HSE06 (relaxed in HSE06) gives interstitial O in amorphous InGaZnO4 (cooled at 270 K/ps) (remark: a learned potential made the glass; not checked against measurements, and a related check on crystals missed) a transition energy E(0/-2), standard deviation over sites of 0.14 eV, a transition energy E(0/-1), standard deviation over sites of 0.28 eV, a transition energy E(-1/-2), standard deviation over sites of 0.26 eV, an RMS deviation of E(0/-2) − E_V from its site average of 0.18 eV, an RMS deviation of E(0/-1) − E_V from its site average of 0.33 eV and an RMS deviation of E(-1/-2) − E_V from its site average of 0.24 eV.
r²SCAN+rVV10 predicts that the reaction O-H* + Mo(NtBu)2(NMe2)2 → O-Mo(NtBu)2(NMe2)* + HNMe2 (Mo(NtBu)2(NMe2)2 = bis(tert-butylimido)bis(dimethylamido)molybdenum) at a full inhibitor layer of acetic acid (bound by AcOH + OH* → C2H3O2* + H2O; 3.4 per nm²), less one molecule per cell, on amorphous SiO2 with 4.1 OH per nm² (1.45 nm² cell) (remark: not checked against measurements; one patch of a glass that a learned potential made; the slab has a lower form) has a reaction energy to the adsorbed products, relative to the separated reactants of -1.46 eV.